DFT results

crystal & symmetry & theory & Co-3d N(E_F) per eV per Co atom & In-5s N(E_F) per eV per In atom & In-5p N(E_F) per eV per In atom \\
\hline
CoIn2 & P4/mmm & r2SCAN meta-GGA & 1.67 & 0.029 & 0.34 \\